At the PBEsol level, a 2D sheet of VSeTe (εxx = +3%, other strain components zero, x ∥ shortest lattice vector) shows an electron affinity of 5.17 eV.

At the revPBE level, CsCl-type CoFe shows a density of states within about 0.2 eV of the Fermi level of 0.657 states/eV per atom, a mean Fermi velocity of 3.705 10⁵ m/s, a spin polarisation near the Fermi level of -53.89 % and a largest spin moment on one atom of 2.846 μB. Measurements on it find an ordered moment of 2.8 μB (for Fe, ordered alloy, approximate, neutron diffraction and magnetization).

According to r2SCAN, Heusler TiRu2Al (Fm-3m, no. 225) has a formation energy of -0.84 eV per atom.

At the SCAN level, monoclinic Ta3Nb2C5 (Cm, no. 8) shows a density of states within about 0.2 eV of the Fermi level of 0.764 states/eV per atom.

At the r2SCAN level, thortveitite-type Mn2P2O7 (C2/m) (-1% biaxial strain in the (100) plane) shows a magnetic moment of 0.91 μB per atom.

According to PBEsol, Ag2PbTe3 (Cc) has a density of 6.684 g/cm³, a mean distance to the nearest neighbour of 2.745 Å, a lattice constant a of 7.885 Å, a lattice constant b of 13.62 Å, a lattice constant c of 7.930 Å and a β of the conventional cell of 109.9 °.

At the PBEsol level, rhombohedral CdPbSSe (R3m, no. 160) ((10-10) plane strained biaxially by +2%) shows a volume of 24.3 Å³ per atom.

At the PBE+D3 level, hcp Au (P63/mmc, no. 194) ((11-20) plane strained biaxially by +1.6%) (remark: doubtful) shows an energy relative to the unstrained cell of -0.080 meV/atom.

At the rigid-ion Morse (force field) level, tetragonal ZrTiO4 (I-4m2, no. 119) ((001) plane strained biaxially by +0.8%) shows a volume of 13.0 Å³ per atom.

According to PET-OMAD-S (machine-learned potential), monoclinic GaAl3P2As2 (Pm, no. 6) has a volume of 21.6 Å³ per atom.

According to PBE, zircon-type TmVO4 (remark: doubtful: the gap is so narrow that the bands may be inverted) has an electron effective mass of 7.20 electron masses.

According to PBEsol, hexagonal Al3C2Si (P63/mmc, no. 194) (remark: without LO-TO splitting) has a highest zone-center phonon of 670 cm⁻¹.